Crystal  Space group  System  Functional  Remark  Result
ordered Hf<sub>0.5</sub>Zr<sub>0.5</sub>O<sub>2</sub>  Pc  hafnium-site titanium adjacent to oxygen-site fluorine (TiHf–FO), polar orthorhombic phase, Hf and Zr in alternate (001) planes, charge 0, spin 1/2, on the O site with 2 Hf and 1 Zr at a mean 2.11 Å, about C1 symmetry, nucleus: F with 1 Ti at 2.15 Å, 1 Hf at 2.27 Å and 1 Zr at 2.29 Å, part of the defect, 2.15 Å from the atom with the most spin  DD-PBE0 on HSE06 geometries  -  isotropic ¹⁹F hyperfine coupling a -3.51 MHz; axial ¹⁹F hyperfine coupling b (A∥ = a + 2b) 10.8 MHz; net spin on the atom (in its Voronoi cell) 0.015 electrons
monoclinic Ga<sub>2</sub>O<sub>3</sub>  -  gallium-site tin adjacent to gallium-site beryllium (SnGa–BeGa), charge state 0, occupying a 4-coordinated and a 6-coordinated Ga site, Cs point symmetry  r2SCAN meta-GGA  -  mean distance from Be to 3 O neighbours (for the defect's Be) 1.642 Å; net spin moment 0 μB
(101) facet of SiO<sub>2</sub> in the α-cristobalite phase capped with 4.9 OCH<sub>3</sub> per nm²  -  Al atom (in C2H6Al; bonded to 2 C, and to 2 O of the surface) of reacted AlMe3 (split into C2H6Al (on O) and C2H6 (with CH3 from the slab, with no bond to the surface)), at a coverage of 0.61/nm²  r2SCAN ΔSCF on r2SCAN+rVV10 geometries  not checked against measurements; other products may be lower  core-level Al 2p3/2 binding-energy shift (relative to Al bonded to 3 C in gaseous AlMe3) -1.53 eV; initial-state part of the Al 2p3/2 shift (relative to Al bonded to 3 C in gaseous AlMe3) -0.72 eV; final-state (screening) part of the Al 2p3/2 shift (relative to Al bonded to 3 C in gaseous AlMe3) -0.81 eV
monoclinic HfO<sub>2</sub>  P2<sub>1</sub>/c  hafnium-site tungsten adjacent to hafnium-site silicon (WHf–SiHf), M<sub>tot</sub> = 1 μ_B at q = -1, M<sub>tot</sub> = 2 μ_B at q = -2, metastable state at q = -1  DD-r2SCAN  may be a broken-symmetry spin state; a lower electronic state was found; such values missed their lab check  relaxation energy (charge -1, from the geometry of charge -2) 1.37 eV; Huang Rhys factor (charge -1, from the geometry of charge -2) 37; effective phonon energy (charge -1, along the -1/-2 configuration coordinate) 32 meV; relaxation energy (charge -2, from the geometry of charge -1) 1.48 eV; Huang Rhys factor (charge -2, from the geometry of charge -1) 49; effective phonon energy (charge -2, along the -1/-2 configuration coordinate) 26 meV
Si<sub>3</sub>H<sub>8</sub>* → SiH<sub>3</sub>SiH<sub>2</sub>SiH<sub>2</sub>* + H* on Si-terminated IrSi(011) (b < a < c) with 7.6 Si nm⁻² preadsorbed  -  slab area 1.57 × 10⁻¹⁴ cm² per cell  RPBE//rev-vdW-DF2  -  reverse activation barrier from the separately adsorbed products 1.32 eV; energy of the transition state relative to the gas-phase reactant 0.77 eV
C-type Y<sub>2</sub>O<sub>3</sub>  -  oxygen-site chlorine (ClO), charge 0, spin 1/2, about C1 symmetry, nucleus: O with 4 Y at 2.21 to 2.28 Å, 4.18 Å from the atom with the most spin  HSE06 hybrid DFT  -  principal ¹⁷O hyperfine value (smallest in size) -10.6 MHz; principal ¹⁷O hyperfine value (middle in size) -10.9 MHz; principal ¹⁷O hyperfine value (largest in size) -21.9 MHz; core-polarization part of the isotropic ¹⁷O hyperfine coupling 2.43 MHz
Cu on Ga's site near the interface of amorphous Al2O3 on amorphous InGa3Zn2O8  -  0.4 Å into the amorphous InGa3Zn2O8 from interface 1, at a site bonded to 4 O  HISS  one site in one model; shallow levels aren't counted; includes a wider rearrangement of the stack; a broken-symmetry spin state; its depth differs with its charge  stable charge with the Fermi level at the VBM of amorphous InGa3Zn2O8 4 e; stable charge with the Fermi level at the CBM of amorphous InGa3Zn2O8 -2 e
uncoated NiAl(110) substrate  -  ordered monolayer of the phosphonic acid C10H6F17O3P (R-PO(OH)2 → RPO3H* + ½ H2, R = 1H,1H,2H,2H-perfluorodecyl)  r2SCAN+rVV10 on rev-vdW-DF2 geometries  not checked against measurements; a small difference, which magnifies errors  reaction energy per added molecule (on going from 2.47 to 2.89 per nm², negative if favourable) -3.6 eV; reaction energy per added molecule (on going from 2.89 to 3.46 per nm², negative if favourable) -2.9 eV
reaction IrCp(CO)2* + O* → Ir(CO)2* + cyclo[CH(O)CHCHCHCH]* on Ir(100)  -  -  harmonic transition-state theory on RPBE//rev-vdW-DF2  a much lower path may exist  log10 of the backward rate constant in s⁻¹ (300 °C, per site at unit coverages) 0.7
MoCl<sub>2</sub>F<sub>2</sub>···HF precursor complex on the gas-phase protolysis pathway to MoClF<sub>3</sub> + HCl  -  triplet state  PW6B95-D3(BJ)//ωB97X-D3(BJ)  not checked against measurements  enthalpy at 298 K relative to the separated reactants -33.6 kJ/mol
scission of the Si-N bond of Si(OH)F<sub>2</sub>-NHSiH<sub>3</sub> (a Si3N4 model cluster) by H<sub>2</sub>PO<sub>4</sub>⁻ in aqueous solution  -  3 added explicit waters, c(etchant) = 1 mol/L, along the associative path  r2SCAN-D4/SMD//B3LYP-D4  this method missed its lab check  Gibbs energy of the reactant complex relative to the separated reactants (25 °C) -4.0 kJ/mol; Gibbs energy of the first transition state relative to the separated reactants (Si-O forms, 25 °C) 9.0 kJ/mol; Gibbs energy of the first intermediate relative to the separated reactants (adduct, 25 °C) -3.0 kJ/mol; Gibbs energy of the second transition state relative to the separated reactants (H transfer, 25 °C) 7.0 kJ/mol; Gibbs energy of the second intermediate relative to the separated reactants (adduct, 25 °C) -8.0 kJ/mol; Gibbs energy of the third transition state relative to the separated reactants (Si-N breaks, 25 °C) 4.7 kJ/mol
clean wz-ZnO(10-10) surface  -  ordered monolayer of the thiol C6H5F9S (R-SH → RS* + H*, R = 1H,1H,2H,2H-perfluorohexyl, H* on a surface anion), surface density 2.39 molecules per nm², 2 in each cell  optB88-vdW on rev-vdW-DF2 geometries  not checked against measurements  reaction energy per molecule (from the uncoated surface and the gas, negative if favourable) -2.70 eV
fluorinated TiO<sub>2</sub> anatase (001) with on-top F at 4.7 per nm²  -  etch step HCl(g) → Cl (on 1 Ti) + H (on 1 O), with the surface's Ti-F formed (HCl splitting its H-Cl bond, starting over Ti and O), periodic surface cell, 1.28 nm² in area  ωB97M-V//r2SCAN+rVV10  not checked against measurements; other bonds change too  energy of the same dissociation (from the separated reactants to its lowest product found, which may be bonded otherwise than in the equation) -0.70 eV
O vacancy with added N near the amorphous HfO<sub>2</sub>/amorphous InGaZn<sub>4</sub>O<sub>7</sub> interface  -  at a depth of 0.2 Å in amorphous HfO<sub>2</sub> from interface 1  HSE06 hybrid DFT  one site in one model; a metastable level; includes a wider rearrangement of the stack; this method missed its lab check  transition level above valence band of amorphous InGaZn4O7 (+4/+3) 2.19 eV; transition level above valence band of amorphous InGaZn4O7 (+3/+2) 1.60 eV
amorphous In-Ga-Zn-O (In:Ga:Zn = 1:2:1)  -  O atom (bonded to 1 In and 3 Zn; 2.78 Å from the defect) at interstitial H (charge -1; as a hydroxyl; nearest metals Ga at 2.2 Å, Zn at 2.4 Å, Zn at 2.5 Å, Ga at 2.5 Å and Zn at 2.6 Å)  HSE06 on r2SCAN geometries  such values missed their lab check; a learned potential made the glass; metals trap two of the electrons, and in HSE06 such forms are almost never as stable as charge +1; includes a lasting rearrangement of the glass  quadrupole coupling C_Q of ¹⁷O -1.92 MHz
clean cubic TaN(100) in a distorted geometry  -  C atom (bonded to H, 2 C and Ru; one of 6 alike) of intact adsorbed Ru(EtCp)2, at a coverage of 0.65/nm²  r2SCAN+rVV10  the thin slab distorts; the surface is metastable, as it has a lower form; a lower magnetic state wasn't used; partly dissociated, with a bond stretched by over 18%; a bond of the surface opens  bond length C-H 1.08 Å; shortest bond length C-C 1.41 Å; longest bond length C-C 1.42 Å; bond length C-Ru 2.50 Å; height above the adsorbate-free surface's top heavy atom 4.2 Å
CO adsorbed on the Hf/N termination of HfN(100)  -  -  rev-vdW-DF2  -  shortest bond from adsorbate C to surface Hf 2.24 Å; C-O bond length within the adsorbate 1.16 Å
RP Sr<sub>4</sub>Ti<sub>3</sub>O<sub>10</sub>  -  (001) film clamped to the lattice of LaNiO3, space group Cmce, the ideal Ruddlesden-Popper cell's axes a ≤ b  DFT-LDA  the same calculation in PBEsol on the r2SCAN+rVV10 structure missed its lab check; the Ruddlesden-Popper cell can't hold tilts that may lower it  optical permittivity along a 5.83; optical permittivity along b 5.83; optical permittivity along c 5.47
Si<sub>0.5</sub>Ge<sub>0.5</sub>(100) with OH and H coadsorbed at the Si and Ge sites, respectively, of every dimer, on alternate sides of the row  -  C atom (in C2H4; bonded to 2 H and C, and to Si of the surface) of reacted C2H4 (inserted into a surface Ge-Si bond), at a coverage of 0.82/nm²  HSE06 ΔSCF on r2SCAN+rVV10 geometries  one random arrangement of the alloy; other products may be lower  core-level C 1s binding energy (from the vacuum level of the adsorbate-free surface, calibrated to one measured line) 288.47 eV
SiO<sub>2</sub> layer on the 4H-SiC(11-20) surface  -  Si atom (bonded to 4 O at 1.58 to 1.62 Å; 3.8 Å from the defect's centre; 3.3 Å into the amorphous SiO2 from the other interface) at interstitial C (charge +2; 3.9 Å into the amorphous SiO2 from the interface) in a stack  r2SCAN ΔSCF on HSE06 geometries  atoms' shifts narrowly missed their lab check; one small model of the interface; includes a wider rearrangement of the stack; not converged with the cell's size; the frozen core made Si's shifts 12% too large in test molecules; includes this model's interface dipole  core-level Si 2p binding-energy shift (relative to the mean line inside the 4H-SiC without the defect) 2.67 eV
a single Pt adatom on Zn(0001)  -  -  RPBE  the same calculation in r2SCAN+rVV10 missed its lab check on barriers; the adatom is metastable, as it's lower once it enters or rearranges the surface  hopping diffusion barrier in the easiest direction 0.166 eV
WC  P-6m2  platinum interstitial defect (Pt<sub>i</sub>)  RPBE on r2SCAN geometries  not checked against measurements; it pushes an atom of C off its site  solution energy (against bulk Pt) 11.48 eV
Mg/1H-WSe<sub>2</sub> free-standing monolayer with two adjacent top-face Se monovacancies (one Mg atom)  -  relaxed adsorption geometry, approach from above  r2SCAN+rVV10  this method missed its lab check  height above the sheet's mid-plane 2.03 Å
bare SnO<sub>2</sub>(110) in the rutile structure  -  ordered monolayer of the thiol C6HF5S (R-SH → RS* + H*, R = pentafluorophenyl, H* on a surface anion), surface density 3.11 molecules per nm², 2 in each cell  r2SCAN+rVV10 on rev-vdW-DF2 geometries  this kind of calculation missed its lab check; sensitive to the slab's thickness; such changes were mostly too negative  change in work function on coating (the step in the vacuum level, with no band bending) -0.18 eV